Simulation summary

| compound | space group | case | functional | result |
|---|---|---|---|---|
| GeMoO<sub>4</sub> | I4<sub>1</sub>md | (100) surface plane, O termination above GeMoO<sub>2</sub> | r²SCAN | perpendicular relaxation of the outermost oxygen atoms away from the slab's central plane 0.01 Å |
| MgBa<sub>2</sub>H<sub>6</sub> | P-3m1 | (0001) surface plane, Ba termination above 3 H | r²SCAN | perpendicular relaxation of the outermost barium atoms away from the slab's central plane -0.12 Å |
| GaYSr<sub>2</sub>Te<sub>5</sub> | Cmc2<sub>1</sub> | (100) surface plane, a half layer of GaYSr2Te5 termination above GaYSr2Te5 | r²SCAN+rVV10 | perpendicular relaxation of the outermost strontium atoms away from the slab's central plane -0.24 Å; perpendicular relaxation of the outermost yttrium atoms away from the slab's central plane -0.40 Å; perpendicular relaxation of the outermost gallium atoms away from the slab's central plane -0.39 Å |
| Pd<sub>3</sub>Sr<sub>2</sub>Ge | R-3m | (10-11) surface plane, a half layer of Pd termination above Sr | r²SCAN | perpendicular relaxation of the outermost palladium atoms away from the slab's central plane -0.44 Å |
| Mo<sub>3</sub>Mg<sub>2</sub>O<sub>8</sub> | P6<sub>3</sub>mc | (10-10) surface plane, a half layer of O termination above O | r²SCAN+U | perpendicular relaxation of the outermost oxygen atoms away from the slab's central plane 0.36 Å |
| Mo<sub>2</sub>C | Pbcn | (010) surface plane, Mo<sub>2</sub>C termination above Mo<sub>2</sub>C | r²SCAN | perpendicular relaxation of the outermost molybdenum atoms away from the slab's central plane -0.24 Å; perpendicular relaxation of the outermost carbon atoms away from the slab's central plane 0.06 Å |
| Sr10Al4Si6O | Immm | (100) surface, ending in Sr10Al4Si6O over Sr10Al4Si6O | r²SCAN | perpendicular relaxation of the outermost silicon atoms away from the slab's central plane -0.29 Å; perpendicular relaxation of the outermost oxygen atoms away from the slab's central plane 0.02 Å; perpendicular relaxation of the outermost aluminum atoms away from the slab's central plane 0.19 Å |
| wilhelmkleinite (ZnFe<sub>2</sub>As<sub>2</sub>O<sub>10</sub>H<sub>2</sub>) | - | (010) surface plane, O termination above FeAsO<sub>3</sub>H | r²SCAN+U | perpendicular relaxation of the outermost oxygen atoms away from the slab's central plane 0.01 Å |